Simulation summary

With r2SCAN, we obtain for ordered SbSeBr0.25Cl0.75 in P3m1 (remark: doubtful: it includes the strain energy of another functional's geometry) an alloy formation enthalpy from the P3m1 parent compounds SbSeCl and SbSeBr of 0.203 meV per atom.